Q: What does ωB97M-V/C-PCM//B3LYP-D4 give for aqueous-phase Si-N cleavage by HF + AcOH in Si(NHSiH3)3-NH2 (SiN cluster model) (with 3 extra water molecules treated explicitly, 1 mol L⁻¹ preassembled etchant, via an associative pathway) (remark: this method missed its lab check)?
A: The Gibbs energy of the reactant complex relative to the separated reactants (25 °C) is -2.9 kJ/mol, the Gibbs energy of the first transition state relative to the separated reactants (Si-F forms, 25 °C) is 20.4 kJ/mol, the Gibbs energy of the intermediate relative to the separated reactants (adduct, 25 °C) is -32.1 kJ/mol, the Gibbs energy of the second transition state relative to the separated reactants (Si-N breaks, 25 °C) is -7.8 kJ/mol and the Gibbs energy of the product complex relative to the separated reactants (25 °C) is -61.8 kJ/mol.

Q: What does HSE06-D3(BJ)//r2SCAN+rVV10 give for the reaction Li* + PMe3(g) → Li(PMe3)* at a top Li atom (originally bonded to 5 F) on (100) surface of LiF (cell area 1.18 nm²) (remark: not checked against measurements)?
A: The reaction energy of the ligand's uptake is -0.64 eV.

Q: What does LAK + Landauer transport give for Sn at the (11-21)[1-100] symmetric tilt grain boundary in hcp Ru (substituting for Ru, 2.39 solute atoms per nm²) (remark: the same calculation in r2SCAN missed its lab check on pure metals' clean boundaries; may not be converged)?
A: The specific resistance added to the clean boundary's is 0.166 fΩ m², the specific resistance is 0.563 fΩ m², the mean electron reflection probability is 47.0 % and the Landauer conductance per area is 0.8335 ×10¹⁵ S/m².

Task: estimate the r2SCAN+rVV10 result for aniline adsorbed on bare rutile TiO2(110) (coverage 0.87 × 10¹⁴ cm⁻², molecular state).
Answer: net Bader charge on the adsorbate 0.15 e and vacuum level shift on adsorption -0.85 eV